Calculated properties

reaction Co(Cp)* + O* → Co* + cyclo[CH(O)CHCHCHCH]* on Co(0001) | harmonic transition-state theory on rev-vdW-DF2 (remark: this method missed its lab check on barriers; the saddle is only one stage's, and another may be higher; a lower path, on which other bonds change too, may exist; DFT didn't follow the whole path) | log10 of the forward rate constant in s⁻¹ at 200 °C, per site at unit coverages: -10.7 | log10 of the forward rate constant in s⁻¹ at 300 °C, per site at unit coverages: -6.8 | log10 of the forward rate constant in s⁻¹ at 400 °C, per site at unit coverages: -4.0 | log10 k_b (s⁻¹ per site, unit coverages) at 300 °C: 4.9
CF4(ads) → CF3(ads) + F(ads) on the Mo(110) surface | harmonic transition-state theory on r²SCAN+rVV10//rev-vdW-DF2 (remark: the same calculation in rev-vdW-DF2 missed its lab check on barriers) | log10 of the forward rate constant in s⁻¹ at 200 °C: 1.0 | log10 of the forward rate constant in s⁻¹ at 300 °C: 3.1 | log10 of the forward rate constant in s⁻¹ at 400 °C: 4.6 | log10 k_b (s⁻¹ per site, unit coverages) at 300 °C: -14.0 | log10 of the reactive sticking coefficient at 300 °C: -10.0
the reaction RuHOF3* → RuOF3* + H* on Ru(0001) | harmonic transition-state theory on rev-vdW-DF2 (remark: this method missed its lab check on barriers; further bonds break past the saddle) | log10 of the forward rate constant in s⁻¹ at 200 °C: 9.5 | log10 of the forward rate constant in s⁻¹ at 300 °C: 10.2 | log10 of the forward rate constant in s⁻¹ at 400 °C: 10.8 | log10 k_b (s⁻¹ per site, unit coverages) at 300 °C: 6.3
reaction Rh(cod)(Cp)* + O* → Rh(cyclo[CH2CH2CHCHCH2CHCHCH])(Cp)* + OH* on Rh(111), cod: 1,5-cyclooctadiene | harmonic transition-state theory on RPBE//rev-vdW-DF2 (remark: DFT didn't follow the whole path) | log10 of the forward rate constant in s⁻¹ at 200 °C, per site at unit coverages: -3.7 | log10 of the forward rate constant in s⁻¹ at 300 °C, per site at unit coverages: -0.9 | log10 of the forward rate constant in s⁻¹ at 400 °C, per site at unit coverages: 1.2
CH2OH* → HCHO* + H* on the Si-terminated TaSi2(10-12) surface | harmonic transition-state theory on r²SCAN+rVV10//rev-vdW-DF2 (remark: the same calculation in rev-vdW-DF2 missed its lab check on barriers) | log10 of the forward rate constant in s⁻¹ at 200 °C: 5.3 | log10 of the forward rate constant in s⁻¹ at 300 °C: 6.6 | log10 of the forward rate constant in s⁻¹ at 400 °C: 7.5
reaction Mo(N(CH3)2)N* → MoN* + N(CH3)2* on Mo/N-terminated β-Mo2N(001) | harmonic transition-state theory on rev-vdW-DF2 (remark: this method missed its lab check on barriers) | log10 of the forward rate constant in s⁻¹ at 200 °C: 0.6 | log10 of the forward rate constant in s⁻¹ at 300 °C: 2.7 | log10 of the forward rate constant in s⁻¹ at 400 °C: 4.3 | log10 k_b (s⁻¹ per site, unit coverages) at 300 °C: 9.5
splitting of CH3N(C)CH2CH2N(CH)CH3* into CH3N(C)CH2CH2NCH3* + CH* on the mixed aluminum/nickel-terminated NiAl(110) surface | harmonic transition-state theory on r²SCAN+rVV10//rev-vdW-DF2 (remark: the same calculation in rev-vdW-DF2 missed its lab check on barriers) | log10 of the forward rate constant in s⁻¹ at 200 °C: 6.0 | log10 of the forward rate constant in s⁻¹ at 300 °C: 7.4 | log10 of the forward rate constant in s⁻¹ at 400 °C: 8.3 | log10 k_b (s⁻¹ per site, unit coverages) at 300 °C: 5.0
reaction TiCpCl3* + Si* → TiCpCl2* + SiCl* on Si-terminated C54-TiSi2(111) | harmonic transition-state theory on optB88-vdW//rev-vdW-DF2 (remark: the same calculation in rev-vdW-DF2 missed its lab check on barriers; the surface itself rearranges; the barrier may be too low, as DFT didn't follow the whole path; DFT didn't follow the whole path; the saddle is mainly another motion than the bond's breaking) | log10 of the forward rate constant in s⁻¹ at 200 °C, per site at unit coverages: 4.5 | log10 of the forward rate constant in s⁻¹ at 300 °C, per site at unit coverages: 5.7 | log10 of the forward rate constant in s⁻¹ at 400 °C, per site at unit coverages: 6.5 | log10 k_b (s⁻¹ per site, unit coverages) at 300 °C: 4.4
the reaction BHF2* → BHF* + F* on W(110) | harmonic transition-state theory on optB88-vdW//rev-vdW-DF2 (remark: the same calculation in rev-vdW-DF2 missed its lab check on barriers) | log10 of the forward rate constant in s⁻¹ at 200 °C: 10.3 | log10 of the forward rate constant in s⁻¹ at 300 °C: 10.8 | log10 of the forward rate constant in s⁻¹ at 400 °C: 11.2 | log10 k_b (s⁻¹ per site, unit coverages) at 300 °C: 7.3 | log10 of the reactive sticking coefficient at 300 °C: 0.0
CHNC(CH3)NC(ads) → CNC(CH3)NC(ads) + H(ads) on the Ni(111) surface | harmonic transition-state theory on optB88-vdW//rev-vdW-DF2 (remark: the same calculation in rev-vdW-DF2 missed its lab check on barriers) | log10 of the forward rate constant in s⁻¹ at 200 °C: 12.5 | log10 of the forward rate constant in s⁻¹ at 300 °C: 12.8 | log10 of the forward rate constant in s⁻¹ at 400 °C: 12.9 | log10 k_b (s⁻¹ per site, unit coverages) at 300 °C: 5.2
reaction Ir(EtCp)(cod)* → Ir(cyclo[C(CHCH3)CHCHCHCH])(cod)* + H* on Ir(211), cod: 1,5-cyclooctadiene | harmonic transition-state theory on r²SCAN+rVV10//rev-vdW-DF2 (remark: the same calculation in rev-vdW-DF2 missed its lab check on barriers) | log10 of the forward rate constant in s⁻¹ at 200 °C: 6.8 | log10 of the forward rate constant in s⁻¹ at 300 °C: 8.0 | log10 of the forward rate constant in s⁻¹ at 400 °C: 8.8 | log10 k_b (s⁻¹ per site, unit coverages) at 300 °C: -2.5 | log10 of the reactive sticking coefficient at 300 °C: 0.0
surface reaction CH3NH2* → CH2NH2* + H* on the Ni-terminated δ-Ni2Si(100) surface (axes b < a < c) | harmonic transition-state theory on optB88-vdW//rev-vdW-DF2 (remark: the same calculation in rev-vdW-DF2 missed its lab check on barriers) | log10 of the forward rate constant in s⁻¹ at 200 °C: 1.3 | log10 of the forward rate constant in s⁻¹ at 300 °C: 3.1 | log10 of the forward rate constant in s⁻¹ at 400 °C: 4.4 | log10 k_b (s⁻¹ per site, unit coverages) at 300 °C: 8.5 | log10 of the reactive sticking coefficient at 300 °C: -1.4
MoCl2(a) → MoCl(a) + Cl(a) on the Si-terminated (112) face of the tetragonal polymorph of MoSi2 | harmonic transition-state theory on RPBE//rev-vdW-DF2 | log10 of the forward rate constant in s⁻¹ at 200 °C: 5.4 | log10 of the forward rate constant in s⁻¹ at 300 °C: 6.7 | log10 of the forward rate constant in s⁻¹ at 400 °C: 7.6 | log10 k_b (s⁻¹ per site, unit coverages) at 300 °C: 2.7
H loss from CHCHC* to give CHCC* and H* on the N-terminated (10-11) facet of epsilon-TaN | harmonic transition-state theory on r²SCAN+rVV10//rev-vdW-DF2 (remark: the same calculation in rev-vdW-DF2 missed its lab check on barriers; a much lower path may exist) | log10 of the forward rate constant in s⁻¹ at 200 °C: -4.6 | log10 of the forward rate constant in s⁻¹ at 300 °C: -1.3 | log10 of the forward rate constant in s⁻¹ at 400 °C: 1.0 | log10 k_b (s⁻¹ per site, unit coverages) at 300 °C: -5.8
reaction Sc(acac)* → Sc* + acac* on Sc/Si-terminated ScSi(010) (axes c < a < b), acac: acetylacetonate | harmonic transition-state theory on r²SCAN+rVV10//rev-vdW-DF2 (remark: the same calculation in rev-vdW-DF2 missed its lab check on barriers; the program warned about an electronic state) | log10 of the forward rate constant in s⁻¹ at 200 °C: -14.1 | log10 of the forward rate constant in s⁻¹ at 300 °C: -9.2 | log10 of the forward rate constant in s⁻¹ at 400 °C: -5.7 | log10 k_b (s⁻¹ per site, unit coverages) at 300 °C: 11.6
Ir(CH2CHCH2)3* → Ir(CH2CHCH2)2(CH2CCH2)* + H* step on the Si-terminated IrSi(011) slab (axes b < a < c) | harmonic transition-state theory on optB88-vdW//rev-vdW-DF2 (remark: the same calculation in rev-vdW-DF2 missed its lab check on barriers) | log10 of the forward rate constant in s⁻¹ at 200 °C: -0.1 | log10 of the forward rate constant in s⁻¹ at 300 °C: 2.4 | log10 of the forward rate constant in s⁻¹ at 400 °C: 4.1 | log10 k_b (s⁻¹ per site, unit coverages) at 300 °C: -5.0 | log10 of the reactive sticking coefficient at 300 °C: 0.0
dissociation step cyclo[CH2CHCHCHCHCH]_ads → C6H6_ads + H_ads on the Cu(111) slab | harmonic transition-state theory on rev-vdW-DF2 (remark: this method missed its lab check on barriers) | log10 of the forward rate constant in s⁻¹ at 200 °C: 9.1 | log10 of the forward rate constant in s⁻¹ at 300 °C: 10.0 | log10 of the forward rate constant in s⁻¹ at 400 °C: 10.7 | log10 k_b (s⁻¹ per site, unit coverages) at 300 °C: 3.6